First-principles data

reaction Si(CH3)2(N(C(CH3)(NCH3))(CH3))* → Si(CH3)(N(C(CH3)(NCH3))(CH3))* + CH3* on Ru(0001)
functional: harmonic transition-state theory on rev-vdW-DF2
remark: this method missed its lab check on barriers
log10 of the forward rate constant in s⁻¹ at 200 °C: 8.6
log10 of the forward rate constant in s⁻¹ at 300 °C: 9.4
log10 of the forward rate constant in s⁻¹ at 400 °C: 10.0
log₁₀(k_−1/s⁻¹), reverse step, per site with θ = 1 for each reacting adsorbate, T = 300 °C: 3.6

dissociation of adsorbed HCl into Cl* and H* on Mo(110) at a Cl precoverage of 8.9 nm⁻², in-plane cell area 1.12 nm²
functional: harmonic transition-state theory on r2SCAN+rVV10//rev-vdW-DF2
remark: the same calculation in rev-vdW-DF2 missed its lab check on clean surfaces' barriers; the barrier may be too high, as the path starts above the reactants' lowest state; the layer rearranges into a higher form than its reference, and a lower one may exist
log10 of the forward rate constant in s⁻¹ at 200 °C: 5.6
log10 of the forward rate constant in s⁻¹ at 300 °C: 6.7
log10 of the forward rate constant in s⁻¹ at 400 °C: 7.4
log₁₀ of the reaction probability per gas-surface collision at 300 °C, without blocking by the layer: -5.5

scission of surface-bound CH$_3$N(C)CH$_2$CN(CH)CH$_3$ into surface-bound CH$_3$N(C)CH$_2$CNCH$_3$ and CH on Ni(111)
functional: harmonic transition-state theory on RPBE//rev-vdW-DF2
log10 of the forward rate constant in s⁻¹ at 200 °C: 7.8
log10 of the forward rate constant in s⁻¹ at 300 °C: 8.6
log10 of the forward rate constant in s⁻¹ at 400 °C: 9.2
log₁₀(k_−1/s⁻¹), reverse step, per site with θ = 1 for each reacting adsorbate, T = 300 °C: 0.3

reaction cyclo[CCCHCHCH]* → CCHCHCHC* on Sc/Si-terminated ScSi(010) (axes c < a < b)
functional: harmonic transition-state theory on r2SCAN+rVV10//rev-vdW-DF2
remark: the same calculation in rev-vdW-DF2 missed its lab check on barriers
log10 of the forward rate constant in s⁻¹ at 200 °C: 1.9
log10 of the forward rate constant in s⁻¹ at 300 °C: 3.8
log10 of the forward rate constant in s⁻¹ at 400 °C: 5.2
log10(k$_{rev}$/s⁻¹) at 300 °C: 8.8

surface step CHCHCCHCHO* + O* → CHCHCCHCO* + OH* on the (111) face of copper
functional: harmonic transition-state theory on rev-vdW-DF2
remark: this method missed its lab check on barriers
common logarithm of the rate constant of the forward reaction in s⁻¹ per site, at 200 °C and unit coverages: 2.9
common logarithm of the rate constant of the forward reaction in s⁻¹ per site, at 300 °C and unit coverages: 4.7
common logarithm of the rate constant of the forward reaction in s⁻¹ per site, at 400 °C and unit coverages: 6.0
log₁₀(k_−1/s⁻¹), reverse step, per site with θ = 1 for each reacting adsorbate, T = 300 °C: 2.9

splitting of surface-bound CHCHCHCC into surface-bound CCHCHCC and one hydrogen adatom on the (001) face of beta-Mo$_2$N terminated by molybdenum and nitrogen
functional: harmonic transition-state theory on RPBE//rev-vdW-DF2
log10 of the forward rate constant in s⁻¹ at 200 °C: 4.9
log10 of the forward rate constant in s⁻¹ at 300 °C: 6.5
log10 of the forward rate constant in s⁻¹ at 400 °C: 7.6
log₁₀(k_−1/s⁻¹), reverse step, per site with θ = 1 for each reacting adsorbate, T = 300 °C: 6.7

elementary step CH$_3$CH(CH$_3$)NCHCHNC(CH$_2$)CH$_3$* → CH$_3$CH(CH$_3$)NCHCHN* + CH$_3$CCH$_2$* on NiSi(111) with mixed Ni/Si termination
functional: harmonic transition-state theory on r2SCAN+rVV10//rev-vdW-DF2
remark: the same calculation in rev-vdW-DF2 missed its lab check on barriers
log10 of the forward rate constant in s⁻¹ at 200 °C: -0.6
log10 of the forward rate constant in s⁻¹ at 300 °C: 1.9
log10 of the forward rate constant in s⁻¹ at 400 °C: 3.7
log₁₀(k_−1/s⁻¹), reverse step, per site with θ = 1 for each reacting adsorbate, T = 300 °C: -2.8
log10 of the reactive sticking probability at 300 °C: 0.0

reaction Rh(acac)(CO)2* → Rh(CH3C(O)CHC(CH2)O)(CO)2* + H* on Rh(211), acac: acetylacetonate
functional: harmonic transition-state theory on r2SCAN+rVV10//rev-vdW-DF2
remark: the same calculation in rev-vdW-DF2 missed its lab check on barriers; the slab's lower magnetic state isn't used
log10 of the forward rate constant in s⁻¹ at 200 °C: 8.7
log10 of the forward rate constant in s⁻¹ at 300 °C: 9.3
log10 of the forward rate constant in s⁻¹ at 400 °C: 9.8
log₁₀(k_−1/s⁻¹), reverse step, per site with θ = 1 for each reacting adsorbate, T = 300 °C: 5.4
log10 of the reactive sticking probability at 300 °C: 0.0